First-principles data

Crystal  Symmetry  System  Method  Remark  Result
As1 Ga1  -  defect pair of a Ga antisite on the As site and substitutional Te on the As site, lowest formation energy configuration for each q  HSE06 hybrid DFT  the spin is unsure; it may have changed its form  (+1/0) transition level above the valence band maximum under -2% biaxial (001) in-plane strain, for the lowest-energy orientation 0.222 eV
diamond cubic Si  Fd-3m  Zn on Si's site next to interstitial F, in its lowest form at each charge  HSE06 hybrid DFT  the spin is unsure; it may have changed its form; a charge isn't stable at this strain  (+1/0) transition level above the valence band maximum under -2% biaxial (001) in-plane strain, for the lowest-energy orientation -0.011 eV; (+1/0) transition level above the valence band maximum under +2% biaxial (001) in-plane strain, for the lowest-energy orientation -0.079 eV